Calculated properties

Compound; Symmetry; Case; Theory; Remark; Energy of substitution [eV]
Au3CuGa4Sr2; C222, no. 21; Ge-on-Ga substitution (Ge_Ga) (site 1 of 3), substitution level 1/12; PBEsol; -; 0.19
disilicon carbide (Si2C); I-4m2, no. 119; Bi-on-Si substitution (Bi_Si) (next to 4 C), substitution level 1/20; PBEsol+SOC; -; 4.19
Hf3Pd3Zn2; P63/mcm, no. 193; Cu-on-Zn substitution (Cu_Zn), substitution level 1/8; PBEsol; -; 0.52
stannite copper zinc tin selenide; -; Ag-on-Cu substitution (Ag_Cu), substitution level 1/8; PBEsol; -; 0.32
AgS4ScTi; Imma, no. 74; Ga-on-Ti substitution (Ga_Ti), substitution level 1/4; LDA; doubtful: it includes the strain energy of another functional's geometry; 3.06
ordered In0.75Ga0.25P0.75As0.25; Amm2, no. 38; Hg-on-Ga substitution (Hg_Ga), substitution level 1/4; PBEsol; -; 1.41
CaInLaZn; F-43m, no. 216; Pb-on-In substitution (Pb_In), substitution level 1/8; r²SCAN+SOC; doubtful: it includes the strain energy of another functional's geometry; -0.28
CdHg2S2Se; C2, no. 5; Cl-on-Se substitution (Cl_Se), substitution level 1/4; rVV10; -; -0.14
CuNbPtRh; I-4m2, no. 119; Fe-on-Rh substitution (Fe_Rh), substitution level 1/8; r²SCAN; -; 1.29
sulphotsumoite (Bi3Te2S); -; aluminum-for-bismuth substitution (next to 3 S), 1 in 18; PET-OMAD-S (machine-learned potential); doubtful: it includes the strain energy of another functional's geometry; -0.62
Na6P4W; P63mc, no. 186; As-on-P substitution (As_P) (7-fold site), substitution level 1/16; PBEsol; -; 0.12
Cd3HgZn2S6; P3m1; In substituting for Cd (site 1 of 3), 1 in 12; PET-OMAD-S (machine-learned potential); -; 0.29
Ba2Ga4Pd3Sn; C222, no. 21; Sr-on-Ba substitution (Sr_Ba), substitution level 1/6; HSE06; doubtful: it includes the strain energy of another functional's geometry; -0.19
ilmenite LN; -; Gd-on-Nb substitution (Gd_Nb), substitution level 1/8; r²SCAN; -; 3.36
chalcopyrite CuAlSe2; I-42d; B substituting for Al, 1 in 8; PET-OMAD-S (machine-learned potential); -; 2.14
ordered HfGe1.5Si0.5N4; Cm, no. 8; In-on-Ge substitution (In_Ge) (3-fold site), substitution level 1/6; HSE06; doubtful: it includes the strain energy of another functional's geometry; 2.03